Computed values

## (0001) face of beta-Si$_3$N$_4$ carrying 6.0 NH$_2$ sites and 6.0 NH sites per nm², band of the Si-N stretch of NH2 bonded to Si (the higher in wavenumber of 2 such; 2 modes per cell) at the reacting site after the step N-H* + Hf(NEtMe)4 → N-Hf(NEtMe)3* + HNEtMe, cell covering 1.5 square nanometres
DFT (PBEsol) results
remark: such values missed their lab check in r2SCAN+rVV10; the product may have lower forms
harmonic freq. (intensity-weighted avg.): 842 cm^-1

## Mo-substitutional Os in freestanding ML 2H-MoTe$_2$
dielectric-dependent range-separated hybrid r2SCAN results
remark: a charge is only barely stable; such values missed their lab check
double donor level (2+/+) above E$_v$: 0.11 eV
double donor level (2+/+) below E$_c$: 1.79 eV
(+2/+1) charge transition level relative to the vacuum level: -5.29 eV

## 4H-SiC in P63mc, vanadium (V, which isn't a vacancy) on Si's site next to a vacancy of Si, on the hexagonal site of Si and the quasi-cubic site of Si, net spin 1 μB at charge 0 and 2 μB at charge -1
HISS + one-dimensional multiphonon theory with HSE06 coupling results
remark: the same atoms are lower as another defect; the spin is unsure; may be a broken-symmetry spin state; other routes probably dominate; such values missed their lab check badly, and real capture can be far faster
direct multiphonon hole capture cross-section at 300 K, charge state -1: 1.5e-24 cm²

## AlN (wurtzite), Mg content 16.7% and Si content 16.7% of cation sites, (0001) thin film, -1% epitaxial strain, one Al$_{32}$Mg$_8$Si$_8$N$_{48}$ SQS supercell, lowest unconstrained path found for ferroelectric switching of 48 f.u.
r2SCAN+rVV10 results
remark: not checked against measurements
ΔE$_{sw}$ (switching barrier): 88.7 meV per formula unit

## GaInO$_4$Zn in R3m, Mn$_{\mathrm{Zn}}$, ordered approximant, 1e20 defects/cc, each with charge +1 and 4 unpaired e⁻, excl. free-carrier scattering, directional avg.
HSE06 (partly with r2SCAN force constants) + T-matrix and Boltzmann transport results
remark: the same calculation in r2SCAN missed its lab check on dopants that give free carriers; the defect's scattering is probably a little low; leaves out scattering by the defect's spin or reorientation; the real, disordered material conducts heat much less well; probably a little high, from the phonon mesh
lattice thermal conductivity suppression (1 − κ$_L$/κ$_L$,0) at 300 K: 9.5 %
Δ(1/κ) at 300 K: 4.3 m K/kW

## hydroxylated m-HfO$_2$($\bar{1}$11) with 2.3 terminal and 2.3 bridging OH groups per nm², band of the skeletal bend at C bonded to two C and N (mixed with the skeletal bend at CH bonded to two C; the 2nd highest in wavenumber of 3 such; one mode per cell) at the reacting site after the step OH* + aniline → NHPh* + H2O, cell covering 1.3 square nanometres
rev-vdW-DF2 results
remark: not checked against measurements; the product may have lower forms
surface-normal component of the infrared intensity per cell: 6.6 km/mol

## Ti3SiC2 in P63/mmc, Ir migration by the interstitial mechanism
optB86b-vdW on r2SCAN geometries results
remark: not checked against measurements
in-plane migration barrier, (001) plane: 0.58 eV
upper limit on the migration energy for diffusion in all three dimensions: 9.18 eV
dissolution energy of Ir at the rate-limiting saddle point (reference: bulk iridium): 0.97 eV

## amorphous In-Ga-Zn-O (In:Ga:Zn = 1:3:6), O atom (bonded to 1 In, 1 Ga and 2 Zn; 2.76 Å from the defect) at an O vacancy holding two H (charge +2; as one H on metal and a hydroxyl; the missing O was bonded to 1 Ga and 3 Zn; nearest metals Ga at 1.6 Å, Zn at 2.1 Å, Zn at 2.1 Å, Zn at 2.6 Å and In at 3.4 Å)
DFT (r2SCAN) results
remark: such values missed their lab check; a learned potential made the glass
C_Q (e²qQ/h) of ¹⁷O: -3.16 MHz
asymmetry η$_Q$ of the quadrupole coupling tensor: 0.14

## Cu in Fm$\bar{3}$m, cleavage along a (100) plane doped with Cr at Cu sites, chromium sheet concentration 3.92/nm², equivalent to 1 in every 4 primitive planar cells, neutral supercell, split at an interlayer distance of 1.79 Å
RPBE on rescaled r2SCAN geometries results
remark: not checked against measurements
relaxed work of separation W$_{sep}$ (both surfaces combined): 2.55 J m-2

## cyclo[CH(SiI)CHCHCHCH]* → (Cp)* + SiI* on the Mo/Si-terminated tetragonal MoSi$_2$(110) surface
rev-vdW-DF2 results
remark: this method missed its lab check; the saddle has no imaginary mode on a rigid slab; the barrier may be too low, as DFT didn't follow the whole path; a much lower path may exist
E$_a$ from the adsorbed reactant: 1.25 eV

## BaO$_3$Ti in P4mm, cleavage along the (101) plane, tetragonal perovskite, both surfaces O-terminated, interplanar spacing 0.05 Å at the cut
DFT (r2SCAN) results
remark: in r2SCAN the structure is unstable, or nearly so, even before it's strained
tensile stress across the cleavage plane when rigidly opened by 0.15 Å: 12.4 GPa
tensile stress across the cleavage plane when rigidly opened by 0.3 Å: 19.6 GPa
tensile stress across the cleavage plane when rigidly opened by 0.45 Å: 23.0 GPa
tensile stress across the cleavage plane when rigidly opened by 0.6 Å: 23.9 GPa
tensile stress across the cleavage plane when rigidly opened by 0.8 Å: 22.9 GPa
tensile stress across the cleavage plane when rigidly opened by 1.05 Å: 19.9 GPa

## amorphous In-Ga-Zn oxide (In:Ga:Zn = 10:1:1), O atom (bonded to 4 In at 2.08 to 2.28 Å), defect-free, quenched sample 7
HSE06 on r2SCAN geometries results
remark: such values missed their lab check; a learned potential made the glass
C_Q (e²qQ/h) of ¹⁷O: -1.44 MHz